DFT results

Q: What does MACE-MPA-0 (machine-learned potential) give for ordered Hf0.5Ti0.5O2 (Cmmm) (lattice fixed to that of GeTiO4)?
A: The lowest zone-centre optic mode frequency (negative when imaginary) is -136.7 cm^-1.

Task: estimate the PET-OMat-S (machine-learned potential) result for Au3Ag2In2Bi3 (C2/m).
Answer: lowest zone-centre optic mode frequency (negative when imaginary) -25.29 cm^-1

Task: estimate the PET-MAD-S 1.6 (machine-learned potential) result for RuNbN2 (P4/mmm) (pressure: 3 GPa).
Answer: lowest zone-centre optic mode frequency (negative when imaginary) -218.9 cm^-1

Q: What does PET-OMat-S+D3(BJ) (machine-learned potential) give for Mg3SSe2 (P-6m2)?
A: The lowest zone-centre optic mode frequency (negative when imaginary) is -34.89 cm^-1.

Task: estimate the PBEsol result for marcasite-type RuSb2 (under biaxial strain of +1% in the (001) plane).
Answer: lowest zone-centre optic mode frequency (negative when imaginary) 87.19 cm^-1

Task: estimate the SevenNet-0 (machine-learned potential) result for BaCa2PbO (P4/mmm) (under biaxial strain of +1% in the (100) plane).
Answer: lowest zone-centre optic mode frequency (negative when imaginary) 21.15 cm^-1

Task: estimate the r²SCAN result for ordered Li3OCl0.5Br0.5 (P4/mmm) (under biaxial strain of +1% in the (001) plane).
Answer: lowest zone-centre optic mode frequency (negative when imaginary) 110.0 cm^-1

Q: What does SevenNet-l3i5 (machine-learned potential) give for FeCoMn2B4 (Pm)?
A: The lowest zone-centre optic mode frequency (negative when imaginary) is 163.8 cm^-1.

Task: estimate the SevenNet-0 (machine-learned potential) result for delafossite YCuO2 (R-3m) (+1% uniaxial strain along [0001]).
Answer: lowest zone-centre optic mode frequency (negative when imaginary) 118.6 cm^-1

Task: estimate the PBEsol result for AuCl (I41/amd).
Answer: lowest zone-centre optic mode frequency (negative when imaginary) 32.19 cm^-1

Q: What does SevenNet-0+D3(BJ) (machine-learned potential) give for ordered K0.5Na2Li0.5Sb (R-3m)?
A: The lowest zone-centre optic mode frequency (negative when imaginary) is 47.43 cm^-1.

Task: estimate the MACE-MPA-0 (machine-learned potential) result for ordered SnS0.4Se0.2Te0.4 (I4mm).
Answer: lowest zone-centre optic mode frequency (negative when imaginary) -103.6 cm^-1

Q: What does LDA give for Mg3CTe (Pm-3m)?
A: The lowest zone-centre optic mode frequency (negative when imaginary) is 117.2 cm^-1.

Q: What does PBEsol give for RbC8 (P6/mmm)?
A: The lowest zone-centre optic mode frequency (negative when imaginary) is 57.21 cm^-1.

Q: What does MACE-MPA-0 (machine-learned potential) give for Cd4As2Se (P-6m2)?
A: The lowest zone-centre optic mode frequency (negative when imaginary) is -34.61 cm^-1.

Q: What does PET-OMat-S (machine-learned potential) give for Fe3NiB4 (Pm)?
A: The lowest zone-centre optic mode frequency (negative when imaginary) is 193.3 cm^-1.